Simulation summary

Q: What does DFT (r2SCAN) give for W3Ru4Ti (I4/mmm) (lattice fixed to that of Nb3Ru4Ti)?
A: The density of states within about 0.2 eV of the Fermi level is 0.708 states/eV per atom, the shear modulus (Hill average) is 81.09 GPa, the Young's modulus (Hill average) is 218.6 GPa, the elastic constant C11 is 341.7 GPa, the elastic constant C12 is 162.1 GPa and the elastic constant C13 is 209.0 GPa.

Task: estimate the DFT (r2SCAN) result for CoNiAl2 (Amm2).
Answer: density of states within about 0.2 eV of the Fermi level 0.425 states/eV per atom and mean Fermi velocity 4.485 10⁵ m/s

Task: estimate the vdW-DF-C09 result for TaTiPtSe6 (Cm).
Answer: density of states within about 0.2 eV of the Fermi level 0.538 states/eV per atom

Q: What does DFT (r2SCAN) give for PuCo2 (Fd-3m) (remark: doubtful: the run may have ended in a false, metastable or unconverged electronic or spin state)?
A: The density of states within about 0.2 eV of the Fermi level is 2.061 states/eV per atom and the spin polarisation near the Fermi level is 29.93 %.

Task: estimate the PBEsol+SOC result for Co2Al3 (P-3m1).
Answer: density of states within about 0.2 eV of the Fermi level 0.783 states/eV per atom

Q: What does SCAN give for PdSe (P63/mmc)?
A: The density of states within about 0.2 eV of the Fermi level is 0.483 states/eV per atom and the mean Fermi velocity is 4.636 10⁵ m/s.

Q: What does r2SCAN+SOC give for Mn8Sn (I4/mmm)?
A: The density of states within about 0.2 eV of the Fermi level is 1.004 states/eV per atom.

Q: What does BEEF-vdW give for HfNb2P (Cmcm)?
A: The density of states within about 0.2 eV of the Fermi level is 0.458 states/eV per atom.

Q: What does rev-vdW-DF2 give for Zr2VS4Se2 (P3m1) (at 4 GPa)?
A: The density of states within about 0.2 eV of the Fermi level is 0.414 states/eV per atom, the spin polarisation near the Fermi level is -27.93 % and the largest spin moment on one atom is 0.738 μB.

Q: What does r2SCAN+rVV10 give for CaLaCo2Si4 (Amm2)?
A: The density of states within about 0.2 eV of the Fermi level is 0.569 states/eV per atom.

Q: What does PBEsol+SOC give for α-Sn (Fd-3m)?
A: The density of states within about 0.2 eV of the Fermi level is 0.074 states/eV per atom.

Q: What does HSE06+D3(BJ) give for SbP5 (Cm) (biaxial ε_∥ = -1.5%, (001) plane)?
A: The density of states within about 0.2 eV of the Fermi level is 0.027 states/eV per atom.

Q: What does DFT (r2SCAN) give for Zr2PdSi2 (Immm) (at a pressure of 3 GPa)?
A: The density of states within about 0.2 eV of the Fermi level is 0.559 states/eV per atom.

Task: estimate the SCAN+rVV10 result for NiPtCuAl3 (Pmm2).
Answer: density of states within about 0.2 eV of the Fermi level 0.416 states/eV per atom

Q: What does OFR2 give for Pt2Si3 (P63/mmc) (+0.5% uniaxial strain parallel to [11-20])?
A: The density of states within about 0.2 eV of the Fermi level is 0.286 states/eV per atom.

Task: estimate the DFT-PBEsol result for Ru3Si2B2 (Cmmm).
Answer: density of states within about 0.2 eV of the Fermi level 0.486 states/eV per atom

Task: estimate the r2SCAN+rVV10 result for CoPt5Zn4 (P4/mmm) (remark: doubtful: the run may have ended in a false, metastable or unconverged electronic or spin state).
Answer: density of states within about 0.2 eV of the Fermi level 0.317 states/eV per atom, spin polarisation near the Fermi level -28.82 % and orbital moment of the most magnetic element 0.110 μB

Q: What does r2SCAN+D3(BJ) give for SbPS (P4/nmm)?
A: The density of states within about 0.2 eV of the Fermi level is 0.237 states/eV per atom.

Task: estimate the PBEsol+U result for LaLi2Au3 (P4/mmm).
Answer: density of states within about 0.2 eV of the Fermi level 0.524 states/eV per atom

Q: What does hybrid DFT (HSE06) give for NbIr (P4/mmm) (-2.4% biaxial strain in the (100) plane)?
A: The density of states within about 0.2 eV of the Fermi level is 0.602 states/eV per atom and the mean Fermi velocity is 8.127 10⁵ m/s.

Task: estimate the DFT-PBEsol result for Co2Sn3 (P63/mmc).
Answer: density of states within about 0.2 eV of the Fermi level 0.739 states/eV per atom

Task: estimate the r2SCAN+rVV10 result for K2NiF4-type Sr2MoO4 (shear strain of +1.2% between the [110] and [001] directions).
Answer: density of states within about 0.2 eV of the Fermi level 0.337 states/eV per atom

Task: estimate the DFT (LDA) result for AgAuSn8 (C222).
Answer: density of states within about 0.2 eV of the Fermi level 0.466 states/eV per atom

Task: estimate the TPSS result for CuCr2SnO6 (R3) (remark: doubtful: the cells may be in different spin or electronic states, so their differences needn't come from the stated change).
Answer: density of states within about 0.2 eV of the Fermi level 0.865 states/eV per atom, spin polarisation near the Fermi level 3.56 % and largest spin moment on one atom 2.778 μB

Q: What does PBEsol+SOC give for TiTa4Fe5 (P4/mmm)?
A: The density of states within about 0.2 eV of the Fermi level is 0.951 states/eV per atom, the largest spin moment on one atom is 1.141 μB and the largest orbital moment on one atom, in size is 0.043 μB.

Task: estimate the revTPSS result for LuPt5 (P6/mmm).
Answer: density of states within about 0.2 eV of the Fermi level 0.774 states/eV per atom

As measured, unstrained MnAlGe (Cu2Sb type, P4/nmm) has an ordered moment of 1.7 μB (for Mn, M(I) site).
Q: What does hybrid DFT (HSE06) give for Cu2Sb-type MnAlGe (P4/nmm) (under uniaxial strain of +1% in the [100] direction, other dimensions fixed)?
A: The density of states within about 0.2 eV of the Fermi level is 0.257 states/eV per atom, the spin polarisation near the Fermi level is -9.62 % and the largest spin moment on one atom is 3.871 μB.

Q: What does DFT-PBEsol give for PtZn7Ag (Fmm2)?
A: The density of states within about 0.2 eV of the Fermi level is 0.245 states/eV per atom.

Q: What does DFT (r2SCAN) give for Ir7RhNi2 (P3m1) (+3% uniaxial strain parallel to [0001]) (remark: doubtful: the average over energy may be far from the value at the Fermi level itself, and can even change the other way)?
A: The density of states within about 0.2 eV of the Fermi level is 1.416 states/eV per atom.

Task: estimate the DFT (r2SCAN) result for L12 PtNi3 (Pm-3m) (+2% biaxial strain in the (111) plane, other dimensions held).
Answer: density of states within about 0.2 eV of the Fermi level 1.192 states/eV per atom, mean Fermi velocity 2.971 10⁵ m/s, spin polarisation near the Fermi level -74.10 % and largest spin moment on one atom 0.944 μB

Q: What does DFT (LDA) give for SrVCoP2 (I-4m2)?
A: The density of states within about 0.2 eV of the Fermi level is 0.904 states/eV per atom, the spin polarisation near the Fermi level is 15.28 %, the largest spin moment on one atom is 0.252 μB, the magnetocrystalline anisotropy (positive for an easy axis) is 0.000 meV/atom, the magnetocrystalline anisotropy per volume (positive for an easy axis) is 0.004 MJ/m³ and the orbital moment of the most magnetic element is 0.001 μB.

Q: What does PBEsol+SOC give for Rb2UBr6 (Fm-3m) (+1.5% biaxial strain in the (001) plane) (remark: doubtful)?
A: The density of states within about 0.2 eV of the Fermi level is 0.700 states/eV per atom.